Computed values

Crystal  Case  Theory  Remark  Segregation energy from a substitutional site in bulk MoSi2 (negative if bound) (most stable site) [eV]
Co_Si at the (114)[1-10] symmetric tilt grain boundary in C11b MoSi<sub>2</sub>  Γ = 1/0.81 atoms/nm²  r2SCAN  not checked against measurements  -2.69